Computed values

According to DFT (r2SCAN), an O interstitial complexed with P at the Si position (O_i–P_Si) in alpha-quartz O2Si (charge state -1) (remark: such values missed their lab check; the frozen core may make Si's shifts 10 to 20% too large) has a Si 2p EB(defective) − EB(pristine) in the initial-state picture for an atom 2.1 Å from the defect centre of -1.21 eV, a Si 2p EB(defective) − EB(pristine) in the initial-state picture for an atom 2.9 Å from the defect centre of -0.99 eV, a Si 2p EB(defective) − EB(pristine) in the initial-state picture for an atom 3.5 Å from the defect centre of -0.60 eV, an initial-state Si 2p core-level binding-energy shift relative to the perfect crystal (single atom 3.6 Å from the defect center, lower value of the 2 inequivalent sites at that distance) of -0.98 eV, a Si 2p BE(defective) − BE(pristine), initial state only, single atom, higher-valued of 2 kinds of site at 3.6 Å from the defect centre of -0.43 eV and a Si 2p EB(defective) − EB(pristine) in the initial-state picture for an atom 4.6 Å from the defect centre of -1.07 eV.